First-principles data

Tantalum replacing tin in rutile SnO₂ in P4₂/mnm (1/8 substitution) was studied in DFT (r2SCAN), where its substitutional energy equals -2.85 eV. Within hybrid DFT (HSE06), TbVO₄ in I4₁/amd is found to have a net magnetic moment μ of 1.00 μ_B/atom. Within DFT (r2SCAN), CsClF6 in R-3 (remark: doubtful) is found to have an electron effective mass m* of 3.20 m0. An atomically thin sheet of CdCl₂ in R3̄m (1L) was studied in DFT (r2SCAN), where its valence band maximum below the vacuum level equals 8.36 eV. Fe₂InGa₃Se₈ in C2 was studied in DFT (PBEsol), where its formation energy equals -0.38 eV per atom. the (010) Ta₄Pd surface in Fmmm (film thickness 6.7 Å) was studied in hybrid DFT (HSE06) (remark: doubtful: it includes the strain energy of another functional's geometry), where its surface energy per unit area equals 2.46 J/m2. Zr₆IrSb₂ in P6̄2m was studied in DFT (r2SCAN), where its a equals 7.876 Å, its c-axis length equals 3.665 Å, its D_calc equals 8.292 g/cm³, its nearest-neighbor distance averaged over all atoms equals 2.868 Å and its mean interatomic distance between antimony and its 9 nearest neighbouring atoms equals 3.014 Å. Within SevenNet-l3i5+D3(BJ) (machine-learned potential), a neutral Nb vacancy in La3NbO7 in Cmcm (44-atom cell, from the pure elements) is found to have a formation enthalpy of 16.08 eV. Within DFT (r2SCAN), gold replacing cobalt in SrCo₂Al₉ in P6/mmm (1/4 substitution) is found to have an a of 7.930 Å, a c-axis length of 3.965 Å, an average bond length at the dopant site (9 nearest neighbors) of 2.597 Å and a change in cell volume per atom of 3.773 %. Within SevenNet-l3i5 (machine-learned potential), La4Ni4Fe3RuAl8 in I-42m is found to have a volume of 17.6 Å^3/atom. Within r2SCAN+D3(BJ), ReTe₂ in P1̄ is found to have a volume of 25.8 Å^3/atom. Within r2SCAN+rVV10, a neutral germanium monovacancy in AgRhGeS₄ in Imma (28-atom supercell, referenced to the pure elements) is found to have a formation enthalpy of 4.36 eV. Within hybrid DFT (HSE06), Ag2CdGeSTe3 in Cm is found to have an a of 8.632 Å, a lattice parameter b of 8.827 Å, a c-axis length of 7.536 Å, a D_calc of 5.679 g/cm³, a nearest-neighbor distance averaged over all atoms of 2.507 Å and a mean interatomic distance between silver and its 4 nearest neighbouring atoms of 2.732 Å. Within DFT (r2SCAN), a neutral cesium monovacancy in Cs₂IrClBr₅ in I4mm (supercell size: 36 atoms) is found to have a mean density of states in a window of roughly ±0.4 eV centred on E_F of 0.575 states/eV per atom, a spin polarisation in the vicinity of the Fermi level of -53.14 %, a total spin magnetic moment of the cell of 5 Bohr magnetons and a largest atomic spin magnetic moment of 0.704 Bohr magnetons. Within DFT (r2SCAN), barium replacing strontium in SrPd₂Al in R3̄m (1/8 substitution) is found to have a substitutional energy of 0.17 eV. A (001)-oriented film of ZrTaSi (≈7-Å-thick layer with the outermost Zr substituted by Nb, indices in the ordered crystal's lattice basis) was studied in DFT (r2SCAN), where its work function equals 3.76 eV.